Computed values

r2SCAN gives Ca2Al3Zr14N19 [R3m] a ratio of the second-greatest to the greatest of the three principal plasma energies of 1, a share of sunlight that a flat surface absorbs of 51 %, a transmittance of daylight through a film 10 nm thick of 40 %, a plasmonic quality −ε1/ε2 at 800 nm of 0.00, a reflectance at 800 nm of 56 % and a contrast of the reflectance between polarisations at 800 nm of 10 points.

r2SCAN predicts that CaLaPt [#123] has a bulk modulus of 51 GPa.

r2SCAN predicts that Y2Co3Al9 [Cmcm] has a formation energy of -0.53 eV/atom.

HSE06 gives Cs₂Li₂TiO₄ [#2] a computed least direct gap of 5.63 eV, a computed band gap with spin-orbit coupling of 5.50 eV, a density of 4.18 g/cm³ and an energy above competing phases of -11 meV/atom.